AuRh3Ba8 (space group R-3m, #166) | r²SCAN+rVV10 | layer strain upon isolation from the bulk -0.4 % | bulk interlayer spacing 7.08 Å | closest atomic contact between neighboring layers 4.57 Å
InSb2Te4 (space group R-3m, #166) | r²SCAN+rVV10 | layer strain upon isolation from the bulk -0.5 % | bulk interlayer spacing 13.94 Å | closest atomic contact between neighboring layers 3.83 Å
Sr4Se3 (space group R-3m, #166) | r²SCAN+rVV10 | layer strain upon isolation from the bulk -0.7 % | bulk interlayer spacing 14.43 Å | closest atomic contact between neighboring layers 4.35 Å
Bi2Ir (space group C2/m, #12) | r²SCAN+rVV10 | layer strain upon isolation from the bulk -1.0 % | bulk interlayer spacing 6.27 Å | closest atomic contact between neighboring layers 3.54 Å
Sr6RhPd (space group Amm2) | r²SCAN+rVV10 | layer strain upon isolation from the bulk 0.0 % | bulk interlayer spacing 6.91 Å | closest atomic contact between neighboring layers 4.31 Å
ordered Ba0.5Ca0.5NiSi (space group P4mm, #99) | r²SCAN+rVV10 | layer strain upon isolation from the bulk -0.2 % | bulk interlayer spacing 8.56 Å | closest atomic contact between neighboring layers 4.42 Å
Ti2Te3Se (space group Pm) | r²SCAN+rVV10 | layer strain upon isolation from the bulk -0.3 % | bulk interlayer spacing 6.58 Å | closest atomic contact between neighboring layers 3.81 Å
cupric telluride (space group P4/nmm, #129) | r²SCAN+rVV10 | layer strain upon isolation from the bulk -3.5 % | bulk interlayer spacing 6.24 Å | closest atomic contact between neighboring layers 3.85 Å
Pd2Te3 (space group R-3m, #166) | r²SCAN+rVV10 | layer strain upon isolation from the bulk -4.8 % | bulk interlayer spacing 8.36 Å | closest atomic contact between neighboring layers 3.30 Å
NiCuTe2 (space group P-4m2, #115) | r²SCAN+rVV10 | layer strain upon isolation from the bulk -3.5 % | bulk interlayer spacing 6.04 Å | closest atomic contact between neighboring layers 3.75 Å
MnBaP (space group P4/nmm, #129) | r²SCAN+rVV10 | layer strain upon isolation from the bulk -0.7 % | bulk interlayer spacing 10.00 Å | closest atomic contact between neighboring layers 4.94 Å
LaYGeCl2 (space group P3m1) | r²SCAN+rVV10 | layer strain upon isolation from the bulk -0.6 % | bulk interlayer spacing 9.03 Å | closest atomic contact between neighboring layers 3.59 Å
PtBa2 (space group R-3m, #166) | r²SCAN+rVV10 | layer strain upon isolation from the bulk 0.0 % | bulk interlayer spacing 7.42 Å | closest atomic contact between neighboring layers 4.85 Å
boron trisulfide (space group R-3c, #167) | r²SCAN+rVV10 | layer strain upon isolation from the bulk 0.0 % | bulk interlayer spacing 3.49 Å | closest atomic contact between neighboring layers 3.51 Å
Sb(SeO3)2 (space group R3) | r²SCAN+rVV10 | layer strain upon isolation from the bulk -0.4 % | bulk interlayer spacing 6.24 Å | closest atomic contact between neighboring layers 3.35 Å
Ba2MgPd (space group R3m) | r²SCAN+rVV10 | layer strain upon isolation from the bulk 0.0 % | bulk interlayer spacing 8.54 Å | closest atomic contact between neighboring layers 4.85 Å